DFT results

We ran DFT (r2SCAN) on the tetragonal GaSr10Ge5(102) surface (I422, No. 97) and found that its surface energy is 0.64 J/m2. We ran r²SCAN+rVV10 on the trigonal InBiTeO6(0001) surface (P312, No. 149) and found that its ionization energy is 5.79 eV. We ran DFT (r2SCAN) on the tetragonal ReV2(103) surface (I4/mmm, No. 139) and found that its work function is 4.84 eV. We ran DFT (r2SCAN) on monoclinic Al3LiON3H (C2/m, No. 12) and found that its net moment is 0.00 μB/atom. When Heusler TiCo2Si (double counting: fixed, kelvin: 600) is calculated with r²SCAN+DMFT at 600 K with a fixed double counting, paramagnetic, the paramagnet's gap by DMFT is 0.0 eV. When the (01-15) surface of Al3VO6 (R3) is calculated with r²SCAN+U, the surface energy is 1.99 J/m2. We ran DFT (r2SCAN) on Li3VS4 (I-42m) and found that its density is 2.02 g/cm³, its energy above competing phases is 17 meV/atom and its cohesive energy is 3.90 eV/atom. When orthorhombic trihafnium tetranitride (Imma, No. 74) is calculated with DFT (r2SCAN), the bulk modulus is 226 GPa. In the lab, Hf3N4 (cubic (c-Hf3N4), I-43d) shows a bulk modulus of 227 GPa. When Hg2InGa2AlS8 (P2) is calculated with HSE06+D3, the energy of formation is -0.73 eV/atom. When trigonal TiTl2F6 (P-3m1, No. 164) is calculated with DFT (r2SCAN), the bulk modulus is 35 GPa. We ran G₀W₀@r²SCAN on triclinic ScMn2SbO6 (P1, No. 1) (start: r²SCAN) and found that its band gap by G0W0 from r2SCAN is 3.44 eV, its least direct gap within one spin by G0W0 from r2SCAN is 3.46 eV, its splitting of the conduction edge between the spins by G0W0 from r2SCAN is 0.00 eV and its splitting of the valence edge between the spins by G0W0 from r2SCAN is 0.00 eV. We ran hybrid DFT (HSE06) on tetragonal TiGe2O6 (P4_2/mnm, No. 136) and found that its net moment is 0.00 μB/atom.